DFT results

We ran HSE06 hybrid DFT on MnSe3Sn (space group R3) and found that its theoretical band gap is 0.0 eV.
When ScCu2InO4 (space group P-3m1) is calculated with DFT (PBEsol), the theoretical band gap is 0.6 eV.
When BiCl3 (space group P-31m) is calculated with PBE+D3(BJ), the theoretical band gap is 3.0 eV.
When Sc2GeSiO7 (space group Cm) (at 8 GPa) is calculated with DFT (PBE), the theoretical band gap is 4.6 eV.
When Br2LaP2Ta (space group R-3m) (keeping the LaTaP2Cl2 lattice) is calculated with HSE06 hybrid DFT, the theoretical band gap is 0.2 eV.
We ran PBE+D3(BJ) on ordered WS1.5Te0.5 (space group P3m1) and found that its theoretical band gap is 0.5 eV.
We ran r2SCAN meta-GGA on Ga2PSb (space group P-4m2) and found that its theoretical band gap is 0.5 eV.
Experiment gives Bi2O3 (phase not stated) a band gap of 2.8 eV (n-type). We ran PBE0@PBE on Bi2O3 (space group P-3m1) (1.5 GPa) and found that its theoretical band gap is 2.7 eV.